Computed values

We ran ωB97X-D3(BJ) on the post-reaction complex for the gas-phase ligand metathesis AlH(CH3)2 + TiCl4 → AlH(CH3)Cl + Ti(CH3)Cl3 (S = 0) and found that its H-Ti MBO (additional reactant–reactant bond) is 0.40 and its total Hirshfeld charge of the reactant 1 fragment is 0.16 e.